Simulation summary

Formula & Symmetry & Functional & Remark & Result \\
\hline
Tb7MnI12 & R-3 & r2SCAN+rVV10 shifted to the HSE06 gap & - & long-wavelength index of refraction 2.73; ε$_{inf}$ 7.45; refractive index at a wavelength of 589 nm 2.42; long-wavelength refractive-index anisotropy 0.198; birefringence value (Δn) at λ = 589 nm 0.194; direct absorption onset at α = 1 μm⁻¹ 0.78 eV \\
SrPdAuIn$_{2}$ & No. 129 & r²SCAN & - & imaginary dielectric function ε$_{2}$ (interband only) at 0.5 eV 55; imaginary dielectric function ε$_{2}$ (interband only) at 0.75 eV 61; imaginary dielectric function ε$_{2}$ (interband only) at 1 eV 44; imaginary dielectric function ε$_{2}$ (interband only) at 1.25 eV 25; imaginary dielectric function ε$_{2}$ (interband only) at 1.5 eV 21; imaginary dielectric function ε$_{2}$ (interband only) at 2 eV 13 \\
Tm2Fe3Si5 & P4/mnc & r²SCAN & - & total magnetization excluding 4f moments 0.00 μB per formula unit \\
Cr$_{2}$Sb$_{3}$ & No. 12 & r²SCAN & - & maximum spin moment within an atomic sphere 3.31 μB \\
Li$_{4}$ZnSe$_{3}$ & No. 9 & r²SCAN & - & ΔE$_{f}$ -1.23 eV per atom \\
GaAlO$_{3}$ & No. 33 & r²SCAN & - & valence-band separation E$_{v1}$ − E$_{v2}$ 0.00 eV \\
Pd7ZnBi2As2 & C2/m & r²SCAN & - & σ$_{abs}$/V for a small spherical nanoparticle in water at λ = 400–700 nm 15 μm²/μm³; σ$_{abs}$/V for a small spherical nanoparticle in water at λ = 700–1350 nm 3.2 μm²/μm³ \\
trigonal BiGaO6W & P-31c & r²SCAN & - & E above hull 57 meV atom⁻¹; energy of cohesion 5.31 eV per atom; density ρ 8.13 g/cc; ΔH$_{f}$ (incl. SOC) -1.895 eV per atom \\
ScZr5In2 & Pbam & r²SCAN & - & imaginary dielectric function ε$_{2}$ (interband only) at 3 eV 13; imaginary dielectric function ε$_{2}$ (interband only) at 5 eV 5.5 \\
PrZn$_{3}$P$_{3}$ & No. 194 & r2SCAN shifted to the HSE06 gap & 4f levels left out & calculated absorption threshold measured from the band-gap energy 1.34 eV; direct absorption onset at α = 10 μm⁻¹ 2.02 eV; direct absorption coefficient at 589 nm 14 per μm; maximum theoretical PV efficiency for a 0.5-micrometer-thick absorber (direct absorption only) 3.2 % \\
GdScCl6 & C2 & r2SCAN+rVV10 & - & E above hull 37 meV atom⁻¹; energy of cohesion 4.61 eV per atom; density ρ 3.06 g/cc \\
TlAlOS & Pca21 & r2SCAN+rVV10 & - & electron effective mass 0.62 m₀ \\
SrScAu2 & Fm-3m & r²SCAN & - & ⟨V$_{Bader}$⟩(Sr) 16.7 Å³; ⟨V$_{Bader}$⟩(Sc) 13.3 Å³; ⟨V$_{Bader}$⟩(Au) 31.2 Å³ \\
Ca3Ga3Ge3O14 & P321 & r²SCAN & - & Ca 3d partial density of states at the Fermi level per eV per Ca atom 0.032; Ga 4s partial density of states at the Fermi level per eV per Ga atom 0.001; Ga 4p partial density of states at the Fermi level per eV per Ga atom 0.006; Ge 4s partial density of states at the Fermi level per eV per Ge atom 0.001; Ge 4p partial density of states at the Fermi level per eV per Ge atom 0.003; O 2p partial density of states at the Fermi level per eV per O atom 0.52 \\
IrIn$_{3}$F & No. 65 & r2SCAN+rVV10 & - & bulk modulus K 67 GPa \\
Sr3SnTe4 & P4/mmm & r2SCAN+rVV10 shifted to the HSE06 gap & - & direct absorption onset at α = 10 μm⁻¹ 1.47 eV; direct absorption coefficient at 589 nm 42 per μm; maximum theoretical PV efficiency for a 0.5-micrometer-thick absorber (direct absorption only) 32.4 % \\
Fe$_{14}$CoGa & No. 65 & r²SCAN & - & magnitude of the Ga quadrupole coupling constant 6.61 MHz; highest ν$_{NQR}$(Ga) 3.56 MHz \\
SrErIO$_{6}$ & No. 163 & r²SCAN & - & I–O nearest-neighbor distance 1.88 angstrom; Er–O nearest-neighbor distance 2.24 angstrom; Sr–O nearest-neighbor distance 2.55 angstrom \\
VCr$_{4}$Ga & No. 12 & r²SCAN & - & Fermi-level density of states 0.43 per eV per atom \\
C30H36Cl4Mn2N6 & P-1 & r2SCAN+rVV10 & - & N 2p orbital occupancy per atom 3.3; occupied N 2p band center relative to the valence band maximum -5.36 eV; H 1s orbital occupancy per atom 0.7; occupied H 1s band center relative to the valence band maximum -6.38 eV; Mn 3d orbital occupancy per atom 5.2; occupied Mn 3d band center relative to the valence band maximum -2.10 eV \\
MnPO4 & Pnma & r2SCAN+U & - & m*$_{DOS}$ (electrons) 4.0 m₀; 300 K effective density of conduction-band states N$_{C}$ 2e+20 cm^-3; ΔE to next CB (same spin) 0.03 eV; hole mass 1.5 m₀; hole DOS mass m$_{dh}$ 3.1 m₀; effective valence band density of states (300 K) 1.4e+20 cm^-3 \\
K2TeI6 & P21/c & r2SCAN+rVV10 & - & average Bader charge of K 0.84 e; average Bader charge of Te 0.90 e; average Bader charge of I -0.43 e \\
C8H18N10S2 & P-1 & r2SCAN+rVV10 & - & S 3p orbital occupancy per atom 3.0; occupied S 3p band center relative to the valence band maximum -4.60 eV \\
SrCuIn$_{6}$ & No. 123 & r²SCAN & - & imaginary dielectric function ε$_{2}$ (interband only) at 0.5 eV 92; imaginary dielectric function ε$_{2}$ (interband only) at 0.75 eV 46; imaginary dielectric function ε$_{2}$ (interband only) at 1 eV 39; imaginary dielectric function ε$_{2}$ (interband only) at 1.25 eV 32; imaginary dielectric function ε$_{2}$ (interband only) at 1.5 eV 31; imaginary dielectric function ε$_{2}$ (interband only) at 2 eV 24 \\
VCrIrPt & No. 47 & r²SCAN & - & V magnetic moment -1.17 μB; Cr magnetic moment 2.64 μB \\
NiRuAs$_{4}$ & No. 10 & r²SCAN & - & Fermi-level density of states 0.31 per eV per atom \\
Na$_{3}$Ce$_{2}$MgS$_{6}$ & No. 12 & r²SCAN & - & net spin moment 0.00 Bohr magnetons per atom \\
AgInZrTe$_{3}$ & No. 11 & r2SCAN+rVV10 & - & average Bader charge of Ag 0.01 e; average Bader charge of In 0.60 e; average Bader charge of Zr 1.76 e; average Bader charge of Te -0.79 e \\
SrFeRhSi$_{2}$ & No. 119 & r²SCAN & - & modulus of rigidity 62.2 GPa; Young modulus 148 GPa; Poisson's ratio ν 0.19; density ρ 5.69 g/cc; B 72.3 GPa; universal elastic anisotropy (A$_{U}$) 0.73 \\
Cs4RbCa3Br12 & Im-3m & r2SCAN+rVV10 & - & Ca–Br nearest-neighbor distance 2.73 angstrom; Rb–Br nearest-neighbor distance 3.08 angstrom; Cs–Br nearest-neighbor distance 4.11 angstrom \\
V2WMo & Fm-3m & r²SCAN & - & reflectance trough wavelength 400 nm; reflectivity at the dip wavelength 54 % \\
C11H16N2O5S & P-1 & r2SCAN+rVV10 & - & valence-band hole effective mass at an angle of 2° to a 7.2 m₀ \\